When a P dopant on a Se site (PSe) in monoclinic RbBSe3 (space group P21/c) (site 4e at 0.44 0.68 0.68, in the growth that favours it most) is calculated with r2SCAN+rVV10 with HSE06 band edges, the formation energy with Fermi level in mid gap is 0.98 eV.
When copper-site terbium in CuGa$_3$As$_2$Se$_2$ (space group P$\bar{4}$m2, No. 115) is calculated with HSE (remark: further charges may be stable; 4f levels left out), the transition level above valence band (+2/+1) is 0.94 eV, the transition level below conduction band (+2/+1) is 0.03 eV, the transition level above valence band (+1/0) is 0.97 eV and the transition level below conduction band (+1/0) is 0.00 eV.
When rhombohedral IrSr3O6(01-12) surface (space group R-3) (outermost layer Sr, subsurface 2 O, Sr and 2 O, from the bulk band edges) is calculated with r²SCAN, the ionization energy is 3.78 eV.
We ran r²SCAN on a self-trapped hole polaron in low-temperature monoclinic BiBaO3 (space group P21/c) (remark: no self-trapped carrier was found) and found that its trapping energy is 0.00 eV.
When Ba vacancy (Va_Ba) diffusion in hexagonal BaSi4O9 (space group P-6c2) (ion charge: 2, path: the easiest) is calculated with r2SCAN on a learned potential's paths, the migration barrier is 2.09 eV.
When the (001) surface of Ga2Si2O7 (space group P21/c) (ending in half a plane of O over GaO, from the bulk band edges) is calculated with HSE, the ionization energy is 10.12 eV.
When the vacancy–Mg complex (VSc–MgSc) in C-type Sc2O3 is calculated with HSE (remark: Mg_Sc–v_Sc(+2) can rearrange into a lower defect; the host may rearrange around Mg_Sc–v_Sc(+2); shallow levels aren't counted), the highest stable charge is 2 e.
When tetragonal AlNaGe(101) surface (space group P4/nmm) (outermost layer Na, subsurface Al) is calculated with r²SCAN, the outer atoms move out from slab middle (Na) is -0.18 Å.
We ran r2SCAN with HSE06 band edges on a Be-on-Zn antisite defect (BeZn) in tetragonal ZnBeGe2As4 (space group I-42m) (in the growth that favours it most) and found that its formation energy with Fermi level at valence band top (charge 0) is -0.04 eV.
We ran DD-RSH-CAM on a N dopant on an O site (NO) in rhombohedral TaBa3NaO6 (space group R-3c) (remark: further charges may be stable) and found that its transition level above valence band (0/-1) is 3.31 eV and its transition level below conduction band (0/-1) is 3.03 eV.
When the Li–Sc complex (Li_i–Sc_Hf) in baddeleyite-type HfO2 is calculated with PBE0 (remark: some electrons of Sc_Hf–Li_i(-1) may be the host's own), the binding energy (positive if they attract) (Sc_Hf(-1) + Li_i(0) → Sc_Hf–Li_i(-1)) is 0.32 eV.
When a C dopant on a N site (CN) in trigonal Ba3P6O6N8 (space group P-3) (site 2d at 1/3 2/3 0.57) is calculated with r2SCAN with HSE06 band edges (remark: further charges may be stable), the transition level above valence band (0/-1) is 1.42 eV and the transition level below conduction band (0/-1) is 4.61 eV.
When orthorhombic FeTaGe(100) surface (space group Pnma) (outermost layer Ta, subsurface Fe) is calculated with r²SCAN, the moment within spheres of topmost atoms (Fe) is 2.28 μB.
When the In–C complex (InGa–CAs) in GaAs is calculated with HSE, the net spin moment (charge -1) is 0 μB.
When a random substitutional alloy of CuAlTe1.792Se0.208 (space group I-42d) is calculated with r2SCAN+rVV10, the mean nearest neighbour distances (Cu–Te) is 2.57 Å, the mean nearest neighbour distances (Cu–Se) is 2.44 Å, the mean nearest neighbour distances (Al–Te) is 2.63 Å and the mean nearest neighbour distances (Al–Se) is 2.44 Å.
We ran r²SCAN on clinopyroxene ZnSiO3(010) surface (outermost layer Zn (out of ZnO2), subsurface 2 O (out of ZnO2) and Zn) and found that its surface energy is 0.83 J/m².
We ran r²SCAN on tetragonal Ru2CeSi2(103) surface (space group I4/mmm) (outermost layer Ru, subsurface Si) and found that its moment within spheres of topmost atoms (Ce) is 0.97 μB.
We ran HSE on interstitial S (S_i) diffusion in ordered crystalline ZnGaInO4 (space group P2/m) (q = 0) and found that its migration barrier (along [0 1 0]) is 0.57 eV.
When tetragonal Ta5B2P(110) surface (space group I4/mcm) (outermost layer Ta2P2, subsurface 2 Ta) is calculated with r²SCAN, the work function is 3.51 eV.
When orthorhombic BaVO5SeF(010) surface (space group Pbca) (outermost layer F, subsurface Ba, from the bulk band edges) is calculated with r²SCAN, the ionization energy is 6.29 eV.
We ran HSE on O on F's site next to interstitial F in CaF2 (space group Fm-3m) (remark: O_F–F_i(+2) has rearranged away from the named sites; the host may rearrange around O_F(+2); the host may rearrange around F_i(+1)) and found that its binding energy (positive if they attract) (Fermi level at the host's own trapped hole's level) is 0.98 eV.
We ran HSE on a Si dopant on a B site (SiB) in monoclinic SnBiBS4 (space group P21) and found that its transition level above valence band (+1/0) is 1.25 eV, its transition level below conduction band (+1/0) is 0.80 eV, its transition level above valence band (0/-1) is 1.59 eV and its transition level below conduction band (0/-1) is 0.46 eV.
When a random substitutional alloy of Y0.625Ca0.375TiO3 (space group Pnma) is calculated with r2SCAN+U, the volume is 11.5 Å³ per atom.
When a random substitutional alloy of Y1.25Gd0.75O3 (space group Ia-3) is calculated with r²SCAN, the volume is 15.2 Å³ per atom.
We ran r²SCAN on the (0001) surface of Ti6In2N (space group P-3m1) (ending in 2 Ti over TiIn) and found that its surface energy is 1.81 J/m².
We ran r2SCAN+rVV10 on a neutral vacant S site (VS) in monoclinic La6Ge2PS3 (space group C2/m) (site 4i at 0.33 0 0.17, S-rich) and found that its formation energy is 5.32 eV.
We ran DD-RSH-CAM on a Sn dopant on a Bi site (SnBi) in trigonal In2Bi4S9 (space group P-3c1) (site 4d at 1/3 2/3 0.02) (remark: further charges may be stable) and found that its transition level above valence band (+1/-1) is 0.72 eV and its transition level below conduction band (+1/-1) is 0.52 eV.
We ran r²SCAN on orthorhombic Ga2PdTb(001) surface (space group Cmcm) (outermost layer Ga, subsurface TbPd) and found that its tensile surface stress averaged over directions is 1.1 N/m.
When the (10-12) surface of Ti3AlC2 (space group P63/mmc) (ending in half a plane of Al2C2 over Ti) is calculated with r²SCAN, the tensile surface stress averaged over directions is 0.5 N/m.
We ran r2SCAN+rVV10 on Na2HfBr6 (space group P-31m) and found that its calculated layer band gap is 3.95 eV, its calculated layer least direct gap is 3.97 eV and its calculated layer band gap with spin-orbit coupling is 3.77 eV.
When monoclinic PrSc3B4O12(11-1) surface (space group C2/c) (outermost layer 3 O, subsurface ScO, from the bulk band edges) is calculated with r²SCAN (remark: 4f levels left out), the ionization energy is 7.06 eV.
When a random substitutional alloy of Pb0.622Zn0.378Se (space group Fm-3m) is calculated with r2SCAN+rVV10 (remark: The cell didn't keep the structure that is given, since its atoms moved up to 1.2 Å from their sites, so its values are those of a distorted form), the formation energy is -0.60 eV per atom.